Relaxed structures from a DFT study of O on As's site next to Si on As's site in GaAs (F-43m)

They can include metastable forms and reference structures, such as a clean host or a free molecule. Learned potentials proposed many of the starting structures, and made any amorphous part.

A periodic cell (As126Ga128OSi), relaxed in r2SCAN:
256
Lattice="-11.3358 11.3358 11.3358 11.3358 -11.3358 11.3358 11.3358 11.3358 -11.3358" pbc="T T T"
As 9.927 9.927 -7.094
Ga 8.495 8.495 -5.709
As 9.99 7.133 -4.306
As 7.133 9.99 -4.306
Ga 8.79 5.457 -3.103
Ga 5.457 8.79 -3.103
Ga 17.007 2.841 -2.825
Ga 5.664 2.876 -2.781
Ga 2.875 5.664 -2.781
Ga 14.173 5.671 -2.827
Ga 11.395 8.583 -2.845
Ga 8.583 11.395 -2.845
Ga 5.671 14.173 -2.827
Ga 2.841 17.007 -2.825
Si 9.777 9.777 -1.612
As 7.088 1.423 -1.415
As 12.75 1.42 -1.408
As 18.426 1.421 -1.416
As 1.479 1.48 -1.401
As 9.932 4.238 -1.378
As 15.59 4.256 -1.414
As 1.422 7.089 -1.415
As 12.753 7.088 -1.436
O 8.628 8.628 -1.358
As 4.238 9.932 -1.378
As 1.42 12.75 -1.408
As 7.088 12.753 -1.436
As 4.255 15.591 -1.414
As 1.421 18.426 -1.416
As 4.437 4.437 -1.337
Ga 0.037 0.037 -0.003
Ga 5.671 0.004 0.002
Ga 11.322 0.005 0.002
Ga 17 0.009 -0.006
Ga 8.466 2.835 0.036
Ga 2.937 2.937 -0.003
Ga 14.162 2.853 0.002
Ga 0.004 5.671 0.002
Ga 11.325 5.721 0.019
Ga 2.835 8.466 0.036
Ga 14.146 8.5 0.01
Ga 11.112 11.113 -0.045
Ga 0.005 11.322 0.002
Ga 5.721 11.326 0.019
Ga 8.499 14.146 0.01
Ga 2.853 14.162 0.002
Ga 0.009 17 -0.006
Ga 5.996 5.996 0.054
Ga 7.855 7.855 0.102
As 1.427 -1.408 1.412
As 7.094 -1.412 1.412
As -1.408 1.427 1.412
As 4.267 1.434 1.413
As 9.918 1.427 1.425
As 15.579 1.426 1.409
As 1.434 4.267 1.413
As 12.739 4.267 1.416
As -1.413 7.094 1.413
As 9.835 7.053 1.429
As 7.053 9.836 1.429
As 1.426 9.918 1.425
As 12.71 9.905 1.416
As 4.267 12.74 1.416
As 9.905 12.711 1.416
As 1.426 15.58 1.409
As 7.088 4.265 1.46
As 4.264 7.089 1.46
Ga 2.843 0.014 2.822
Ga 8.499 0.006 2.841
Ga 14.156 0.009 2.816
Ga 19.843 0.004 2.822
Ga 0.013 2.843 2.822
Ga 5.669 2.84 2.847
Ga 11.336 2.844 2.843
Ga 16.995 2.847 2.822
Ga 2.839 5.669 2.847
Ga 14.161 5.677 2.838
Ga 0.006 8.499 2.841
Ga 11.292 8.489 2.82
Ga 2.844 11.336 2.843
Ga 8.489 11.292 2.82
Ga 0.008 14.156 2.816
Ga 5.677 14.161 2.838
Ga 2.847 16.996 2.822
Ga 0.004 19.843 2.822
Ga 8.54 5.613 2.902
Ga 5.613 8.54 2.902
As 4.273 -1.408 4.226
As 15.578 -1.412 4.221
As 1.427 1.427 4.239
As 12.753 1.418 4.25
As 18.424 1.434 4.227
As -1.409 4.273 4.226
As 15.582 4.256 4.25
As 12.73 7.085 4.248
As 7.085 12.73 4.248
As 1.418 12.753 4.25
As -1.413 15.578 4.221
As 4.256 15.583 4.25
As 1.434 18.425 4.227
As 7.088 -4.253 4.251
As 9.916 -1.418 4.252
As 7.085 1.418 4.265
As 9.939 4.219 4.314
As 4.252 4.252 4.266
As -4.253 7.088 4.251
As 1.418 7.085 4.265
As 7.08 7.08 4.257
As -1.418 9.917 4.252
As 4.219 9.939 4.314
As 9.909 9.909 4.263
Ga 2.866 -2.83 5.635
Ga 14.152 -2.819 5.634
Ga 16.985 0.025 5.621
Ga -2.831 2.866 5.635
Ga -2.819 14.152 5.634
Ga 0.024 16.985 5.621
Ga 5.671 -5.67 5.67
Ga 11.344 -5.674 5.682
Ga 8.499 -2.835 5.671
Ga 0.014 0.014 5.659
Ga 5.664 0 5.675
Ga 11.331 0.003 5.664
Ga 2.835 2.835 5.675
Ga 8.498 2.816 5.7
Ga 14.167 2.839 5.667
Ga -5.67 5.671 5.67
Ga 0 5.664 5.675
Ga 5.672 5.672 5.678
Ga 11.347 5.669 5.694
Ga -2.835 8.499 5.671
Ga 2.816 8.499 5.7
Ga 8.492 8.492 5.676
Ga 14.157 8.504 5.665
Ga -5.674 11.345 5.682
Ga 0.003 11.332 5.664
Ga 5.669 11.347 5.694
Ga 11.332 11.333 5.67
Ga 2.839 14.167 5.667
Ga 8.504 14.158 5.665
As 1.467 -1.41 7.029
As -1.41 1.467 7.029
As 12.785 -7.07 7.108
As 4.251 -4.253 7.08
As 9.92 -4.253 7.086
As 15.586 -4.269 7.06
As 7.081 -1.421 7.09
As 12.751 -1.42 7.08
As 4.244 1.415 7.095
As 9.921 1.402 7.104
As 15.59 1.422 7.079
As 1.415 4.245 7.095
As 7.081 4.249 7.1
As 12.763 4.249 7.101
As -4.253 4.251 7.08
As -1.422 7.081 7.09
As 4.248 7.081 7.1
As 9.921 7.089 7.099
As 15.581 7.088 7.082
As -4.253 9.92 7.086
As 1.402 9.921 7.104
As 7.089 9.921 7.099
As -7.07 12.785 7.108
As -1.42 12.751 7.08
As 4.249 12.763 7.101
As -4.269 15.586 7.06
As 1.421 15.59 7.079
As 7.088 15.581 7.082
Ga 11.355 -8.494 8.509
Ga 8.5 -5.67 8.503
Ga 5.657 -2.833 8.506
Ga 11.335 -2.838 8.502
Ga 2.812 0.006 8.508
Ga 8.497 -0.01 8.511
Ga 14.157 0.015 8.487
Ga 0.006 2.812 8.508
Ga 5.658 2.831 8.508
Ga 11.338 2.831 8.507
Ga -2.833 5.657 8.506
Ga 2.831 5.658 8.508
Ga 8.503 5.667 8.507
Ga -5.67 8.5 8.502
Ga -0.011 8.498 8.511
Ga 5.667 8.503 8.507
Ga 11.34 8.512 8.507
Ga -2.839 11.336 8.502
Ga 2.831 11.339 8.507
Ga 8.512 11.341 8.507
Ga -8.494 11.355 8.509
Ga 0.014 14.158 8.487
As 9.924 -7.081 9.919
As 7.081 -4.25 9.918
As 4.233 -1.422 9.921
As 9.921 -1.424 9.921
As 1.305 1.305 9.946
As 7.076 1.408 9.921
As -1.422 4.233 9.921
As 4.213 4.213 9.929
As 9.92 4.246 9.923
As -4.25 7.081 9.918
As 1.408 7.076 9.921
As 7.079 7.08 9.924
As -7.081 9.924 9.919
As -1.424 9.921 9.921
As 4.246 9.92 9.923
As 9.94 9.941 9.926
Ga 8.504 -8.495 11.335
Ga 5.662 -5.657 11.341
Ga 8.499 -2.835 11.335
Ga 5.653 -0.009 11.334
Ga 2.762 2.762 11.314
Ga 8.499 2.822 11.329
Ga 5.647 5.647 11.324
Ga -5.658 5.662 11.341
Ga -0.01 5.653 11.334
Ga -8.495 8.504 11.335
Ga -2.835 8.499 11.335
Ga 2.822 8.499 11.329
Ga 8.508 8.509 11.327
As 7.085 -7.075 12.749
As 4.223 1.398 12.748
As 9.919 1.407 12.746
As 1.398 4.223 12.748
As 7.075 4.239 12.74
As -7.075 7.086 12.748
As 4.238 7.075 12.74
As 9.925 7.086 12.741
As 1.406 9.92 12.746
As 7.086 9.926 12.741
As 4.245 -4.243 12.759
As 7.078 -1.419 12.753
As -4.244 4.245 12.759
As -1.419 7.079 12.753
Ga 8.506 5.657 14.138
Ga 5.657 8.506 14.138
Ga 8.503 -5.653 14.16
Ga 5.661 -2.829 14.179
Ga 2.804 -0.023 14.165
Ga 8.503 -0.008 14.165
Ga -0.023 2.804 14.165
Ga 5.65 2.823 14.151
Ga 2.823 5.65 14.152
Ga -2.829 5.661 14.179
Ga -5.653 8.503 14.16
Ga -0.008 8.503 14.165
As 7.09 7.09 15.542
As 4.243 -1.408 15.595
As 1.414 1.414 15.592
As 7.072 1.412 15.576
As -1.409 4.243 15.595
As 4.246 4.246 15.581
As 1.411 7.072 15.576
Ga 2.832 2.832 17.011
Ga 5.685 5.685 16.95
As 1.423 -1.405 18.429
As -1.405 1.423 18.429

A periodic cell (As126Ga128OSi), relaxed in HSE06:
256
Lattice="-11.367 11.367 11.367 11.367 -11.367 11.367 11.367 11.367 -11.367" pbc="T T T"
Ga 11.368 8.528 -8.519
As 7.099 7.113 -7.062
As 9.942 9.944 -7.102
Ga 17.052 5.679 -5.679
Ga 8.557 8.503 -5.661
Ga 11.368 11.361 -5.686
Ga 8.465 14.136 -5.688
As 4.308 7.114 -4.272
As 7.099 9.903 -4.271
As 9.943 12.779 -4.266
As 7.094 15.613 -4.277
As 9.969 7.089 -4.248
Ga 8.512 11.366 -2.858
Ga 5.678 14.143 -2.911
Ga 17.057 2.836 -2.823
Ga 8.532 5.676 -2.835
Ga 14.215 5.682 -2.84
Ga 5.708 8.505 -2.815
Ga 11.378 8.527 -2.835
As 4.267 15.587 -1.462
As 12.782 1.437 -1.433
As 4.261 4.274 -1.433
As 9.949 4.26 -1.418
As 15.621 4.26 -1.418
As 1.431 7.113 -1.431
As 7.118 7.091 -1.399
As 12.793 7.105 -1.419
As 4.266 9.944 -1.429
As 9.936 9.946 -1.431
As 1.424 12.784 -1.425
As 7.096 12.778 -1.433
As 1.419 18.465 -1.42
Ga 5.679 -0.002 0.001
Ga 17.009 0.019 0.034
Ga 22.725 -0.001 0.004
Ga 2.837 2.849 -0.007
Ga 8.515 2.847 -0.006
Ga 14.226 2.813 0.028
Ga 19.881 2.84 0.002
Ga 5.678 5.68 0.008
Ga 11.362 5.693 0.001
Ga 17.057 5.665 0.005
Ga 2.846 8.531 -0.001
Ga 8.528 8.532 0.01
Ga 5.679 11.364 -0.001
Ga 11.362 11.368 -0.004
Ga 2.845 14.205 -0.005
Ga 8.521 14.205 -0.008
Ga 5.682 17.024 -0.024
Ga -0.004 17.051 0.004
Ga 2.84 19.887 0.001
As 1.42 -1.422 1.42
As 4.26 1.426 1.416
As 9.932 1.428 1.414
As 21.306 1.418 1.424
Si 15.68 1.455 1.387
As 1.416 4.264 1.419
As 7.099 4.262 1.425
As 12.782 4.275 1.405
As 18.472 4.251 1.442
As -1.414 7.104 1.418
As 4.258 7.106 1.424
As 9.944 7.111 1.425
As 15.634 7.097 1.421
As 1.422 9.948 1.421
As 12.784 9.944 1.417
As 7.102 9.951 1.425
As 4.264 12.788 1.422
As 1.422 15.627 1.418
As 7.106 15.625 1.418
As -1.424 18.474 1.43
As 4.266 18.455 1.407
As 18.381 -1.418 1.516
Ga 13.99 0.307 2.535
Ga 2.84 0.002 2.839
Ga 8.517 0.004 2.837
Ga 19.878 0 2.842
Ga -0.009 2.838 2.842
Ga 5.679 2.841 2.844
Ga 17.008 2.807 2.823
Ga 11.337 2.883 2.819
Ga 2.836 5.682 2.843
Ga 8.515 5.694 2.841
Ga 14.205 5.679 2.843
Ga 0.002 8.522 2.84
Ga 5.678 8.53 2.845
Ga 11.367 8.527 2.847
Ga 2.84 11.37 2.844
Ga 8.526 11.372 2.846
Ga -0.005 14.213 2.84
Ga 5.687 14.207 2.844
Ga 2.845 17.047 2.84
Ga 11.362 -2.839 2.857
Ga 16.947 -2.714 3.123
As 12.899 -4.161 4.259
As 4.264 -1.419 4.26
As 9.934 -1.419 4.261
As 18.381 1.326 4.259
As 1.42 1.421 4.264
As 7.101 1.422 4.267
As 12.74 1.444 4.27
As -1.459 4.222 4.268
As 4.259 4.261 4.264
As 9.93 4.277 4.27
As 15.639 4.268 4.26
As -4.26 7.1 4.261
As 1.406 7.09 4.267
As 7.098 7.11 4.266
As 12.787 7.105 4.266
As -1.421 9.943 4.26
As 9.946 9.948 4.265
As 4.26 9.95 4.268
As 1.417 12.792 4.264
As 7.119 12.802 4.269
As -1.431 15.639 4.263
As 4.264 15.627 4.264
As 1.425 18.471 4.261
O 15.944 -1.725 4.567
Ga 14.51 -2.718 5.56
Ga 16.947 -0.281 5.556
Ga 11.434 -5.618 5.678
Ga 2.845 -2.841 5.683
Ga 8.518 -2.841 5.683
Ga 5.681 0.004 5.692
Ga 11.362 -0.015 5.681
Ga 2.84 2.841 5.688
Ga 8.524 2.839 5.689
Ga 14.222 2.84 5.662
Ga -0.024 5.656 5.682
Ga 5.681 5.68 5.684
Ga 11.369 5.685 5.689
Ga 17.043 5.686 5.682
Ga -2.842 8.521 5.681
Ga 2.836 8.517 5.683
Ga 8.525 8.527 5.687
Ga 14.202 8.525 5.692
Ga 0 11.362 5.681
Ga 5.69 11.373 5.689
Ga -2.839 14.199 5.677
Ga 2.847 14.204 5.687
Ga -5.659 17.023 5.704
Ga 0.011 17.044 5.681
As 12.899 -1.418 7.003
As 15.626 1.312 6.999
As 7.11 -7.104 7.11
As 12.797 -7.094 7.096
As 4.264 -4.262 7.103
As 9.962 -4.251 7.093
As 1.425 -1.419 7.105
As 7.103 -1.42 7.109
As 4.266 1.435 7.121
As 9.952 1.415 7.106
As 12.794 4.249 7.098
As 1.419 4.261 7.11
As 7.104 4.266 7.114
As -7.106 7.106 7.11
As -1.425 7.095 7.105
As 4.261 7.099 7.103
As 9.942 7.104 7.114
As -4.269 9.942 7.099
As 1.42 9.943 7.103
As 7.107 9.948 7.108
As 12.773 9.942 7.119
As -1.423 12.783 7.098
As 4.267 12.788 7.111
As -4.249 15.608 7.118
As 1.426 15.627 7.104
Ga 11.368 -8.516 8.522
Ga 8.537 -5.68 8.522
Ga 14.209 -5.665 8.507
Ga 5.685 -2.846 8.53
Ga 11.433 -2.836 8.46
Ga 2.845 0.002 8.529
Ga 8.529 0 8.527
Ga 14.21 0.004 8.514
Ga -0.004 2.838 8.524
Ga 11.369 2.841 8.526
Ga -2.848 5.668 8.519
Ga 2.841 5.687 8.533
Ga 8.519 5.69 8.54
Ga 14.208 5.675 8.522
Ga -5.686 8.525 8.528
Ga 0.003 8.519 8.524
Ga 5.676 8.526 8.523
Ga -2.852 11.368 8.514
Ga 2.838 11.366 8.53
Ga 8.526 11.373 8.533
Ga -5.689 14.201 8.528
Ga -0.005 14.207 8.516
Ga 5.682 2.866 8.552
Ga 11.343 8.526 8.552
As 12.783 -9.944 9.945
As 9.946 -7.105 9.947
As 7.11 -4.268 9.946
As 4.264 -1.422 9.948
As 9.987 -1.426 9.907
As 1.422 1.424 9.948
As -1.421 4.261 9.946
As 9.946 4.263 9.948
As -4.263 7.095 9.942
As -7.108 9.945 9.947
As -1.437 9.938 9.932
As 4.272 9.949 9.941
As -4.268 12.783 9.946
As 7.106 1.423 9.951
As 4.267 4.304 9.989
As 1.427 7.11 9.96
As 7.094 7.119 9.963
As 9.908 9.941 9.987
As 7.105 12.767 9.958
Ga 8.55 -2.845 11.343
Ga -0.03 11.389 11.325
Ga 11.368 -5.68 11.358
Ga 2.847 -2.846 11.371
Ga 5.687 -0.003 11.368
Ga 11.369 -0.002 11.361
Ga 2.845 2.847 11.37
Ga 8.521 2.85 11.37
Ga 0.003 5.683 11.368
Ga 5.678 5.753 11.433
Ga -2.843 8.519 11.369
Ga 2.855 8.547 11.369
Ga 8.465 8.53 11.439
As 7.119 -1.428 12.773
As -1.422 1.424 12.787
As 4.264 1.42 12.788
As 9.944 1.422 12.784
As 1.425 4.267 12.792
As 7.096 4.274 12.797
As -1.415 7.103 12.794
As -4.266 9.942 12.787
As 1.373 9.939 12.764
As 4.259 7.21 12.897
Ga 8.526 -5.691 14.203
Ga 5.69 -2.847 14.202
Ga 2.84 -0.002 14.205
Ga 8.526 -0.004 14.203
Ga 0.002 2.847 14.21
Ga 5.679 2.843 14.212
Ga -2.838 5.682 14.209
Ga 2.843 5.695 14.205
Ga 8.512 5.7 14.209
Ga -5.686 8.516 14.204
As 4.26 -1.426 15.625
As 1.422 1.42 15.628
As 7.102 1.417 15.624
As -1.38 4.302 15.635
As 4.266 4.271 15.631
As -4.264 7.1 15.629
Ga 5.678 -0.003 17.045
Ga 2.846 2.843 17.044
Ga 0.002 0.001 17.053
Ga -2.817 2.866 17.054
As -1.414 1.423 18.472
As 4.258 1.417 18.469
Ga 2.836 -0.001 19.894

A periodic cell (As126Ga128OSi), relaxed in DD-r2SCAN (8.6% exact exchange):
256
Lattice="-11.3152 11.3152 11.3152 11.3152 -11.3152 11.3152 11.3152 11.3152 -11.3152" pbc="T T T"
Ga 11.316 8.49 -8.48
As 9.896 9.899 -7.07
As 7.063 7.083 -7.032
Ga 16.974 5.653 -5.653
Ga 11.316 11.309 -5.661
Ga 8.427 14.073 -5.661
Ga 8.516 8.466 -5.637
As 4.286 7.084 -4.256
As 7.063 9.861 -4.255
As 7.062 15.542 -4.257
As 9.922 7.058 -4.229
As 9.898 12.721 -4.246
Ga 5.653 14.079 -2.897
Ga 16.979 2.824 -2.81
Ga 8.493 5.651 -2.822
Ga 14.15 5.654 -2.826
Ga 5.681 8.468 -2.804
Ga 11.325 8.488 -2.822
Ga 8.472 11.314 -2.847
As 4.247 15.516 -1.455
As 12.724 1.429 -1.426
As 9.904 4.241 -1.412
As 15.549 4.238 -1.409
As 4.242 4.256 -1.427
As 1.424 7.081 -1.425
As 7.085 7.06 -1.394
As 12.734 7.072 -1.412
As 4.246 9.899 -1.422
As 9.89 9.901 -1.425
As 1.418 12.726 -1.419
As 7.064 12.72 -1.426
As 1.412 18.382 -1.413
Ga 5.653 -0.002 0.001
Ga 16.932 0.02 0.034
Ga 22.622 0 0.003
Ga 2.824 2.836 -0.007
Ga 8.476 2.834 -0.005
Ga 14.16 2.796 0.033
Ga 19.79 2.827 0.002
Ga 16.979 5.639 0.005
Ga 5.652 5.655 0.007
Ga 11.31 5.666 0.001
Ga 2.833 8.492 -0.001
Ga 8.488 8.493 0.009
Ga 5.653 11.312 -0.001
Ga 11.31 11.317 -0.005
Ga 2.832 14.141 -0.005
Ga 8.482 14.141 -0.008
Ga 5.656 16.946 -0.024
Ga -0.004 16.974 0.004
Ga 2.827 19.797 0
As 1.414 -1.415 1.414
As 4.24 1.42 1.409
As 9.888 1.421 1.408
Si 15.609 1.443 1.386
As 21.209 1.412 1.417
As 1.409 4.245 1.412
As 7.067 4.243 1.418
As 18.388 4.233 1.435
As 12.724 4.255 1.4
As -1.408 7.072 1.412
As 4.239 7.074 1.417
As 9.898 7.079 1.419
As 15.562 7.065 1.414
As 1.415 9.903 1.415
As 7.069 9.906 1.418
As 12.725 9.899 1.41
As 4.244 12.73 1.415
As 1.415 15.557 1.411
As 7.073 15.554 1.412
As -1.418 18.39 1.423
As 4.246 18.371 1.4
As 18.298 -1.41 1.506
Ga 13.942 0.289 2.54
Ga 11.309 -2.826 2.843
Ga 2.827 0.003 2.826
Ga 8.478 0.004 2.825
Ga 19.788 0 2.829
Ga -0.009 2.825 2.829
Ga 5.653 2.828 2.831
Ga 16.932 2.795 2.808
Ga 11.288 2.867 2.807
Ga 2.823 5.656 2.83
Ga 8.477 5.667 2.828
Ga 14.141 5.653 2.83
Ga 0.002 8.484 2.828
Ga 5.653 8.491 2.832
Ga 11.315 8.488 2.833
Ga 2.826 11.319 2.831
Ga 8.487 11.32 2.833
Ga -0.006 14.149 2.827
Ga 5.661 14.143 2.831
Ga 2.831 16.969 2.827
Ga 16.866 -2.698 3.103
As 12.838 -4.143 4.239
As 4.244 -1.412 4.241
As 9.889 -1.413 4.242
As 18.298 1.323 4.239
As 1.414 1.415 4.244
As 7.068 1.415 4.247
As -1.452 4.203 4.248
As 4.24 4.242 4.244
As 15.568 4.248 4.241
As -4.241 7.068 4.242
As 1.4 7.058 4.247
As 7.067 7.077 4.247
As 12.729 7.073 4.246
As -1.415 9.898 4.241
As 4.24 9.905 4.248
As 9.9 9.903 4.246
As 1.41 12.734 4.245
As 7.086 12.744 4.25
As -1.425 15.569 4.243
As 4.245 15.556 4.244
As 1.419 18.387 4.241
As 12.687 1.433 4.251
As 9.887 4.256 4.25
O 15.862 -1.708 4.537
Ga 14.437 -2.703 5.532
Ga 16.866 -0.274 5.527
Ga 14.156 2.828 5.636
Ga 11.38 -5.593 5.652
Ga 2.832 -2.829 5.658
Ga 8.479 -2.828 5.657
Ga 5.655 0.004 5.666
Ga 11.309 -0.014 5.655
Ga 2.827 2.828 5.662
Ga 8.485 2.827 5.663
Ga -0.023 5.631 5.656
Ga 5.655 5.655 5.658
Ga 11.318 5.659 5.663
Ga 16.965 5.66 5.656
Ga -2.83 8.483 5.656
Ga 2.822 8.479 5.657
Ga 8.486 8.489 5.661
Ga 14.138 8.487 5.665
Ga 0 11.311 5.656
Ga 5.664 11.322 5.663
Ga -2.827 14.135 5.651
Ga 2.833 14.14 5.662
Ga -5.634 16.948 5.677
Ga 0.01 16.967 5.656
As 12.838 -1.41 6.972
As 15.554 1.308 6.968
As 7.077 -7.071 7.078
As 12.739 -7.062 7.063
As 4.245 -4.243 7.072
As 9.916 -4.231 7.06
As 1.419 -1.412 7.073
As 7.07 -1.414 7.077
As 4.246 1.429 7.088
As 9.906 1.409 7.074
As 1.412 4.242 7.078
As 7.071 4.247 7.081
As 12.735 4.23 7.066
As -7.074 7.074 7.077
As -1.419 7.063 7.072
As 4.242 7.067 7.07
As 9.896 7.072 7.081
As -4.249 9.897 7.067
As 1.414 9.898 7.071
As 7.075 9.903 7.076
As 12.715 9.897 7.086
As -1.417 12.725 7.066
As 4.247 12.73 7.079
As -4.231 15.539 7.084
As 1.419 15.556 7.072
Ga 11.38 -2.823 8.422
Ga 11.316 -8.477 8.483
Ga 8.498 -5.654 8.483
Ga 14.145 -5.638 8.467
Ga 5.659 -2.833 8.491
Ga 2.831 0.002 8.49
Ga 8.489 0 8.488
Ga 14.145 0.004 8.476
Ga -0.004 2.825 8.485
Ga 11.317 2.828 8.487
Ga 5.656 2.853 8.513
Ga -2.835 5.643 8.48
Ga 14.143 5.65 8.483
Ga 2.828 5.661 8.494
Ga 8.48 5.664 8.501
Ga -5.66 8.486 8.489
Ga 0.002 8.481 8.485
Ga 5.65 8.488 8.484
Ga 11.292 8.488 8.513
Ga -2.838 11.316 8.477
Ga 2.825 11.314 8.491
Ga 8.488 11.321 8.493
Ga -5.663 14.137 8.489
Ga -0.005 14.143 8.478
As 12.724 -9.899 9.899
As 9.901 -7.073 9.902
As 7.077 -4.249 9.9
As 4.245 -1.415 9.903
As 9.941 -1.419 9.862
As 1.415 1.418 9.903
As 7.073 1.417 9.905
As -1.415 4.242 9.9
As 9.9 4.244 9.902
As 4.247 4.284 9.943
As -4.244 7.063 9.897
As 1.42 7.078 9.914
As 7.062 7.086 9.917
As -7.076 9.9 9.902
As -1.428 9.894 9.888
As 4.253 9.903 9.896
As 9.863 9.896 9.941
As -4.248 12.726 9.901
As 7.073 12.709 9.911
Ga 11.316 -5.654 11.306
Ga 2.833 -2.833 11.319
Ga 8.51 -2.832 11.291
Ga 5.661 -0.002 11.316
Ga 11.317 -0.001 11.31
Ga 2.832 2.834 11.318
Ga 8.482 2.837 11.319
Ga 0.002 5.657 11.316
Ga -2.83 8.481 11.317
Ga 2.841 8.508 11.316
Ga -0.027 11.337 11.277
Ga 5.653 5.726 11.38
Ga 8.428 8.49 11.386
As 7.086 -1.421 12.715
As -1.416 1.418 12.728
As 4.244 1.413 12.729
As 9.899 1.416 12.726
As 1.418 4.247 12.733
As 7.064 4.255 12.739
As -1.409 7.07 12.735
As -4.247 9.897 12.729
As 1.372 9.893 12.711
As 4.239 7.176 12.836
Ga 8.487 -5.664 14.138
Ga 5.664 -2.834 14.137
Ga 2.826 -0.002 14.14
Ga 8.487 -0.004 14.139
Ga 0.002 2.834 14.145
Ga 5.653 2.83 14.147
Ga -2.826 5.656 14.144
Ga 2.829 5.668 14.14
Ga 8.472 5.676 14.145
Ga -5.661 8.478 14.14
As 4.24 -1.419 15.554
As 1.415 1.414 15.556
As 7.069 1.411 15.553
As -1.375 4.282 15.563
As 4.246 4.251 15.56
As -4.245 7.068 15.558
Ga 0.002 0.001 16.975
Ga 5.653 -0.003 16.968
Ga 2.833 2.83 16.967
Ga -2.805 2.853 16.976
As -1.408 1.417 18.387
As 4.239 1.411 18.385
Ga 2.823 -0.001 19.803
